Simulation summary

According to r²SCAN, with independent particles, trigonal Y5N4 (P-3m1) (gap: HSE06, wavelength: 275, period: 100, width: 30, height: 150) has a real part of the film's complex refractive index at 275 nm of 2.28 and an extinction coefficient k of the film at 275 nm of 1.15.